Q: What does B3LYP-D4/C-PCM with no outer waters give for aqueous-phase [Sn(HSO4)(SO4)(OH)(H2O)3] (octahedral, singlet, ligand bound by 2 sulfuryl O, protonated at sulfuryl O; ligand, in any protonation state: sulfate)?
A: The O–H bond length of the H with the most positive partial charge is 0.976 Å, the zero-point energy (ZPE) is 353.6 kJ/mol and the coordination number of tin is 6.

Q: What does B3LYP-D4/C-PCM with no outer waters give for [YBr(H2O)7]²⁺ in aqueous solution (square antiprismatic, singlet)?
A: The O–H bond length of the H with the most positive partial charge is 0.971 Å, the zero-point energy (ZPE) is 444.6 kJ/mol and the coordination number of yttrium is 8.

Task: estimate the B3LYP-D4/C-PCM with no outer waters result for aqueous-phase [Sn(NO3)2(H2O)2] (roughly pentagonal pyramidal, singlet, ligand bound by 4 O; ligand, in any protonation state: nitrate).
Answer: O–H bond length of the H with the most positive partial charge 0.972 Å, zero-point energy (ZPE) 205.3 kJ/mol and coordination number of tin 6

Task: estimate the B3LYP-D4/C-PCM with no outer waters result for aqueous [WO(C7H4O3)(OH)2(H2O)] (distorted octahedral, singlet, ligand bound by 1 carboxyl O and 1 phenolic O; ligand, in any protonation state: salicylate).
Answer: O–H bond length of the H with the most positive partial charge 0.972 Å, zero-point energy (ZPE) 399.5 kJ/mol and coordination number of tungsten 6

Q: What does B3LYP-D4/C-PCM with no outer waters give for the aqueous [VO(C2H5O7P2)(OH)(H2O)2]²⁻ ion (distorted octahedral, doublet, ligand bound by 2 phosphoryl O, protonated at alcohol O and phosphoryl O; ligand, in any protonation state: 1-hydroxyethane-1,1-diphosphonate)?
A: The O–H bond length of the H with the most positive partial charge is 0.972 Å, the zero-point energy (ZPE) is 428.9 kJ/mol and the coordination number of vanadium is 6.

Task: estimate the B3LYP-D4/C-PCM with no outer waters result for [Ge(C2H4NO2)2(OH)3]⁻ in aqueous solution (octahedral, singlet, ligand bound by 2 amine N and 1 carboxyl O; ligand, in any protonation state: glycinate).
Answer: O–H bond length of the H with the most positive partial charge 0.969 Å, zero-point energy (ZPE) 479.8 kJ/mol and coordination number of germanium 6

Task: estimate the B3LYP-D4/C-PCM with no outer waters result for the aqueous [GeOCl(OH)]²⁻ ion (singlet, trigonal-pyramidal structure).
Answer: O–H bond length of the H with the most positive partial charge 0.970 Å, zero-point energy (ZPE) 39.6 kJ/mol and coordination number of germanium 3